Compound & Case & Functional & Remark & Initial-state O 1s binding energy relative to the average for oxygen in the defect-free film [eV] & Defect-induced initial-state shift in the O 1s binding energy of the same atom [eV] \\
\hline
amorphous InGaZnO4 (cooled at 270 K/ps) & O atom (bonded to 1 In and 2 Ga; 3.87 Å from the defect) at an O vacancy holding one H (charge +1; as H on metal; the missing O was bonded to 1 In and 2 Ga; nearest metals Ga at 1.8 Å, Ga at 2.0 Å, In at 2.5 Å, In at 3.2 Å and Zn at 3.2 Å) & r²SCAN & not checked against measurements; a learned potential made the glass; includes a lasting rearrangement of the glass; without the cell's charged background, about 0.2 eV higher per unit of positive charge; with the core hole its sign may differ & 0.15 & -0.31 \\